When Y3B2 (space group R-3m, #166) is calculated with HSE06+D3(BJ) (remark: without LO-TO splitting), the top zone-centre optical mode is 500 cm^-1.